Calculated properties

| crystal | system | method | remark | result |
|---|---|---|---|---|
| germanium (100)-(2×1) surface with one OH group and one hydrogen atom per dimer and the groups lined up on one side of the row | band of the scissor of CH2 bonded to C and N (mixed with the antisymmetric deformation of CH3 bonded to C; antisymmetric deformation of CH3 bonded to N; 3 modes per cell) at the reacting site after the step O-H* + Hf(NEtMe)4 → O-Hf(NEtMe)3* + HNEtMe, 1.3 nm² cell | r2SCAN+rVV10 | the product may have lower forms | minimum harmonic wavenumber among the band's modes 1487 cm^-1; ω<sub>harm</sub> (highest mode of the band) 1504 cm^-1 |
| 1,2,4-triazole adsorbed on diamond(100)-(2×1), with one H on each dimer atom | coverage 0.99 per nm², intact | r2SCAN+rVV10 | - | Q<sub>Bader</sub>(adsorbate), net 0.00 e; shift in the local vacuum level above the surface upon adsorption 0.05 eV |